DFT results

When the H<sub>i</sub>–Al<sub>Zr</sub> complex in monoclinic zirconium(IV) oxide (charge +1, spin 1/2, about C1 symmetry, nucleus: H with 1 O at 0.97 Å, part of the defect, 3.08 Å from the atom with the most spin) is calculated with r2SCAN on HSE06 geometries (remark: a lower, rearranged state exists), the ¹H isotropic hyperfine coupling constant is -0.96 MHz, the ¹H anisotropic hyperfine constant b (A∥ = a + 2b) is 2.00 MHz and the integrated spin magnetization in the atom's Voronoi volume is 0.001 electrons.
When the H<sub>i</sub>–H<sub>i</sub> complex in alpha-quartz germanium(IV) oxide (P3<sub>1</sub>21, No. 152) (charge +1, spin 1/2, about C1 symmetry, nucleus: H with 1 O at 0.98 Å, part of the defect, 2.47 Å from the atom with the most spin) is calculated with HSE06 (remark: this charge is never the stable one), the ¹H isotropic hyperfine coupling constant is -2.21 MHz, the ¹H anisotropic hyperfine constant b (A∥ = a + 2b) is 3.20 MHz, the integrated spin magnetization in the atom's Voronoi volume is 0.004 electrons and the PAW-sphere s spin population of the atom is -0.001 electrons.
When F on O's site next to interstitial H in HfO2 (Pca21) (charge -1, spin 1/2, on the O site with 3 Hf at a mean 2.10 Å, about C1 symmetry, nucleus: H with 3 Hf at 1.98 to 2.19 Å, 1 F at 2.09 Å and 1 O at 2.22 Å, part of the defect, 1.98 Å from the atom with the most spin) is calculated with r2SCAN on HSE06 geometries (remark: this charge is never the stable one; the electron may be partly the host's own), the ¹H isotropic hyperfine coupling constant is -19.8 MHz, the ¹H anisotropic hyperfine constant b (A∥ = a + 2b) is 5.73 MHz and the integrated spin magnetization in the atom's Voronoi volume is 0.082 electrons.